First-principles data

Formula & Space group & Case & Functional & Remark & Result \\
\hline
clean anatase TiO$_{2}$(101) & - & O atom (in ClMoO2; bonded to Mo, and to Ti of the surface) of the adsorbed product of the step MoO2Cl2 → MoO2Cl* + Cl*, coverage 0.86 per nm² & HSE06 ΔSCF on r2SCAN+rVV10 geometries & not checked against measurements; the product may have lower forms & O 1s core-level shift (CLS) from the line of O bound to Mo in gas-phase MoO$_{2}$Cl$_{2}$ -1.85 eV \\
wurtzite AlN with Ca on 16.7% of the cation sites and Zr on 16.7% of the cation sites & - & (0001) film at 0% biaxial strain, one quasi-random Al32Ca8Zr8N48 cell & r2SCAN & not checked against measurements & a-axis lattice constant 3.310 Å; lattice constant c 5.161 Å \\
the gas-phase ion-pair formation e⁻ + AsCl2(NCO) → AsCl2⁺ + NCO⁻ + e⁻ & - & - & B2GP-PLYP-D3(BJ)//ωB97X-D3(BJ) & not checked against measurements & 0 K thermochemical threshold energy 8.36 eV \\
ordered Hf$_{0.5}$Zr$_{0.5}$O$_{2}$ & Pc & V$_{Zr}$-W$_{Hf}$ complex, an ordered alloy, in its lowest form at each charge & HSE06 & an unsure charge correction; not checked against measurements & relaxation volume for q = -4, E$_{F}$ at the VBM 7.9 Å³; V$_{rel}$ (q = -4, E$_{F}$ = CBM) 0.9 Å³ \\